We ran HISS on P on O's site in monoclinic HfO2 (space group P21/c) (on the O site with 3 Hf neighbours at a mean 2.08 Å, net spin 0 μB at charge +1 and 1 μB at charge 0) (remark: it has rearranged away from the named sites; a lower electronic state was found; one charge is never the lowest (negative U); the host also self-traps holes; such values missed their lab check) and found that its Eem for hole capture at q = 0 (vertical, if radiative) is 1.92 eV and its vertical valence-band-to-defect transition energy, initial charge +1 is 6.27 eV.
When a carbon–silicon divacancy in 4H-carborundum (on the quasi-cubic site of C and the quasi-cubic site of Si, net spin 1 μB at charge -1 and 0 μB at charge -2, in a metastable form at charge -2) is calculated with HSE06 (remark: such energies were too low in their lab check), the vertical photoluminescence energy for electron capture at charge -1 is 0.43 eV, the vertical photoionization energy for electron emission from charge state -2 is 1.12 eV, the Eem for hole capture at q = -2 (vertical, if radiative) is 2.02 eV and the vertical valence-band-to-defect transition energy, initial charge -1 is 2.71 eV.
We ran HISS on phosphorus on the oxygen site in alpha-aluminium oxide (space group R3̄c, #167) (net spin 0 μB at charge +3 and 1 μB at charge +2, in a metastable form at charge +2) (remark: it has rearranged away from the named sites; one charge is never the lowest (negative U); such values missed their lab check) and found that its vertical photoluminescence energy for electron capture at charge +3 is 2.02 eV, its vertical photoionization energy for electron emission from charge state +2 is 5.66 eV, its Eem for hole capture at q = +2 (vertical, if radiative) is 3.79 eV and its vertical valence-band-to-defect transition energy, initial charge +3 is 7.43 eV.
We ran HSE06 on antimony on the nitrogen site in gallium(III) nitride (GaN) (net spin 1 μB at charge +3 and 2 μB at charge +2) (remark: the spin is unsure; a lower electronic state was found; such energies were too low in their lab check) and found that its vertical photoluminescence energy for electron capture at charge +3 is 1.05 eV and its vertical valence-band-to-defect transition energy, initial charge +3 is 2.16 eV.